Calculated properties

GGA-PBE run on Pb2CaMoO6 [Fm-3m] finished: softest optical mode frequency at q = 0 (negative if unstable) = -191.1 1/cm
PET-OMAD-S (machine-learned potential) run on Ga8As5Sb3 [Cm] finished: softest optical mode frequency at q = 0 (negative if unstable) = 46.11 1/cm